single Zn adatom at an A step (with a square microfacet) of Al(111) by transition-state theory on r2SCAN+rVV10 (remark: this method missed its lab check on barriers) → rate per path of hopping along the step's foot (25 °C) 1.1e+06 s⁻¹, rate per path of hopping along the step's foot (100 °C) 2.2e+07 s⁻¹, rate per path of hopping along the step's foot (250 °C) 7.1e+08 s⁻¹, rate per path of hopping along the step's foot (400 °C) 4.8e+09 s⁻¹
single Ta adatom at an A step (with a square microfacet) of Re(0001) by transition-state theory on r2SCAN+rVV10 (remark: this method missed its lab check on barriers) → rate per path of hopping along the step's foot (25 °C) 350 s⁻¹, rate per path of hopping along the step's foot (100 °C) 35000 s⁻¹, rate per path of hopping along the step's foot (250 °C) 6.5e+06 s⁻¹, rate per path of hopping along the step's foot (400 °C) 1.2e+08 s⁻¹